Simulation summary

Calculations on CsCe2Br6 in P-31m, trigonal with r2SCAN+U yield a mean Bader basin volume (Cs) of 41.5 Å³, a mean Bader basin volume (Ce) of 23.2 Å³ and a mean Bader basin volume (Br) of 45.4 Å³.

With DFT-r2SCAN, we obtain for Gd2ZrO5 in Cmcm an electron density of states mass of 0.61 m_e, an effective density of conduction states at 300 K of 1.2e+19 per cm³, a distance to the next conduction band of its spin of 0.50 eV, a hole mass of 2.3 m_e, a hole density of states mass of 3.6 m_e and an effective density of valence states at 300 K of 1.7e+20 per cm³.

Calculations on SrNiAl4 in Cmcm, orthorhombic with DFT-r2SCAN yield a plasma frequency of 4.81 eV, a rms Fermi velocity of 7.16 ×10⁵ m/s, a resistivity times mean free path of 16.3 ×10⁻¹⁶ Ω m², a lowest plasma frequency of 3.42 eV, a highest plasma frequency of 6.08 eV and a resistivity times mean free path along best axis of 10.6 ×10⁻¹⁶ Ω m².

With DFT-r2SCAN, we obtain for Fe3NiRh4 in Pmmm, orthorhombic a mean Bader charge (Fe) of 0.70 e, a mean Bader charge (Ni) of 0.18 e and a mean Bader charge (Rh) of -0.57 e.